According to GGA-PBEsol, a single Ru adatom at a B step (with a triangular microfacet) of Ru(0001) (remark: the same calculation in r2SCAN+rVV10 missed its lab check on metal adatoms; functionals disagree on its spin) has an adsorption energy of the adatom attached to the step from the lower terrace, free-atom reference (negative = bound) of -6.879 eV.
According to r2SCAN+rVV10, one adsorbed rhodium atom at a step with a triangular microfacet (B type) on the (111) surface of copper (remark: this method missed its lab check on metal adatoms; the adatom is metastable, as it's lower once it enters or rearranges the surface) has an adsorption energy of the adatom attached to the step from the lower terrace, free-atom reference (negative = bound) of -4.616 eV.
At the RPBE level, Rh/Rh(111), single adatom at an A-type step (remark: the same calculation in r2SCAN+rVV10 missed its lab check on metal adatoms) shows an adsorption energy of the adatom attached to the step from the lower terrace, free-atom reference (negative = bound) of -4.701 eV.
At the r2SCAN+rVV10 level, a single Ir adatom at an A step (with a square microfacet), with Ag in every second site of its edge, of Ir(111) (remark: this method missed its lab check on metal adatoms; the adatom is metastable, as it's lower once it enters or rearranges the surface; the added element's arrangement is assumed) shows an adsorption energy of the adatom attached to the step from the lower terrace, free-atom reference (negative = bound) of -6.751 eV.
According to r2SCAN+rVV10, a lone aluminum adatom at an A step on Al(111) whose edge has manganese in every second site (remark: this method missed its lab check on metal adatoms; the adatom is partly embedded, or the surface buckles under it; the added element's arrangement is assumed) has an adsorption energy of the adatom attached to the step from the lower terrace, free-atom reference (negative = bound) of -3.691 eV.